First-principles data

crystal & system & theory & remark & bond strength (BDE, 0 K) [eV] \\
\hline
gas-phase dissociation ZnEt(nPr) → Zn(nPr) + C2H5 & - & r²SCAN-D4//ωB97X-D3(BJ) & not checked against measurements & 2.56 \\
cleavage of the CaF–F bond in gas-phase CaF₂ & - & B2GP-PLYP-D3(BJ)//ωB97X-D3(BJ) & not checked against measurements & 5.93 \\
CHF₂CF₂ → CHF₂ + CF₂ (gas phase) & parent molecule: 1,1,2,2-tetrafluoroethyl radical & r²SCAN-D4//ωB97X-D3(BJ) & not checked against measurements & 2.47 \\
the gas-phase dissociation GeBrI3 → GeI3 + Br & - & r²SCAN-D4//ωB97X-D3(BJ) & not checked against measurements & 2.84 \\
cleavage of the CFClBr–Cl bond in gas-phase CFCl₂Br & - & r²SCAN-D4//ωB97X-D3(BJ) & not checked against measurements & 3.03 \\
the gas-phase dissociation MoCp(allyl)(CO) → MoCp(CO) + allyl & - & r²SCAN-D4//ωB97X-D3(BJ) & not checked against measurements; a ground state's spin is unsure & 3.24 \\
gas-phase dissociation GeMe3(SiH3) → GeMe2(SiH3) + CH3 & - & ωB97M-V//ωB97X-D3(BJ) & not checked against measurements & 3.29 \\
cleavage of the SnH₂(SH)–H bond in gas-phase SnH₃(SH) & - & B2GP-PLYP-D3(BJ)//ωB97X-D3(BJ) & not checked against measurements & 3.01 \\
gas-phase ScBr homolysis to Sc and Br & - & CCSD(T)//ωB97X-D3(BJ) & not checked against measurements; includes a large, rough spin-orbit shift; a ground state's spin is unsure & 3.69 \\
gas-phase dissociation Me2C=CH2 → CH3C(CH2)2 + H & parent molecule: isobutene & r²SCAN-D4//ωB97X-D3(BJ) & not checked against measurements & 3.50 \\
the gas-phase dissociation MoHCl3 → MoHCl2 + Cl & - & PBE0-D3(BJ)//ωB97X-D3(BJ) & not checked against measurements & 3.88 \\
cleavage of the CH₂–Cl bond in gas-phase CH₂Cl & - & ωB97M-V//ωB97X-D3(BJ) & not checked against measurements & 4.10 \\
cleavage of the GaO–I bond in gas-phase GaOI & - & CCSD(T)//ωB97X-D3(BJ) & not checked against measurements & 2.57 \\
cleavage of the CH₂FCH–H bond in gas-phase CH₂FCH₂ & parent molecule: 2-fluoroethyl radical & CCSD(T)//ωB97X-D3(BJ) & not checked against measurements; a ground state's spin is unsure & 4.63 \\
the gas-phase dissociation MoO(acac)2 → Mo(acac)2 + O & acac: acetylacetonato & PBE0-D3(BJ)//ωB97X-D3(BJ) & not checked against measurements & 5.70 \\
cleavage of the SiH₂ClSiH₂–H bond in gas-phase Si₂H₅Cl & parent molecule: chlorodisilane & CCSD(T)//ωB97X-D3(BJ) & not checked against measurements & 3.76 \\